La6CO5 in C2/m, neutral O vacancy (site 3 of 3), 36-atom cell; r2SCAN; mean outward relaxation of the nearest neighbours around the defect: 0.063 angstrom; greatest distance moved by any host atom: 0.073 angstrom
Te₃SeO₈ in Pm; r²SCAN+D3(BJ); onset energy of strong light absorption (abs. coeff. 10/μm): 4.037 eV; reflectance R at λ = 589 nm: 15.23 %; optical constant n at 589 nm: 2.280; extinction coefficient k at 589 nm: 0.000; optical constant n at 193 nm: 2.096; extinction coefficient k at 193 nm: 1.489
(110)-oriented NiRh₄ surface in I4/m, film thickness 12.5 Å; HSE06; workfunction: 4.68 eV
Sn₃InAg₂Zr₂ in Fmmm; PBEsol; bulk modulus K: 99 GPa
Al₃Ti₂ in I4/mmm; r2SCAN; E_form: -0.15 eV per atom
(110)-oriented ordered Hf₀.₅Zr₂.₅In₂ surface in P4/mmm, film thickness 6.6 Å; HSE06; workfunction: 3.88 eV
Bi₂Sb₄SeTe₈ in C2/m, nanosheet, 2-layer slab; r²SCAN+D4; ionization potential (IP): 4.97 eV
(0001)-oriented Rh₃V surface in P6₃/mmc, film thickness 8.5 Å; LDA (remark: doubtful: it includes the strain energy of another functional's geometry); surface energy per unit area: 2.95 J/m^2
Al3GaTeSeS2 in Pm; r2SCAN; orientationally averaged effective hole mass (harmonic average): 1.019 m0; G_Hill: 17.54 GPa; Hill-averaged Young's modulus: 45.85 GPa; Γ-point frequency of the computational cell's topmost phonon branch: 453.9 cm^-1; Poisson's ratio (Hill): 0.307; polycrystalline longitudinal sound velocity: 4.345 km/s
PtSi₃As₂ in P1, Ge-for-Si substitution (site 1 of 6), on 1 of 18 sublattice sites; PBEsol; substitution energy E_sub: 0.24 eV
ordered W₀.₅Mo₀.₅Al in P4mm, neutral W antisite on the Mo site, 32-atom cell, μi = μi(pure element); r2SCAN; formation energy: 0.27 eV
MnCa₂I₆, nanosheet; r²SCAN+rVV10; electron affinity χ: 3.45 eV